Formula; Space group; System; Method; Remark; Result
CuCrO2; Cmcm; Pb substituting for Cu, 1 in 8; WC; doubtful; "net spin moment of the cell 0.000 μB; largest spin moment on one atom 2.602 μB"
Cd2Re5MnGe4; Cmmm, #65; -; DFT-r2SCAN; not the ground state; "density 11.64 g/cm³; mean distance to the nearest neighbour 2.610 Å; lattice constant a 5.417 Å; lattice constant b 9.592 Å; lattice constant c 8.243 Å; mean distance from Mn to its 10 nearest neighbours 2.697 Å"
CaZrV2O8; I-4m2; W substituting for V (site 1 of 2), 1 in 6; DFT-r2SCAN; -; "lattice constant a 7.041 Å; lattice constant c 6.192 Å; mean distance from the doped site to its 4 nearest neighbours 1.773 Å; change in volume per atom 1.676 %"
Ba2SnTe3; P-3m1; neutral Te vacancy (next to 3 Ba and 3 Sn), 24-atom cell; TPSS; -; theoretical gap between filled and empty levels 0.580 eV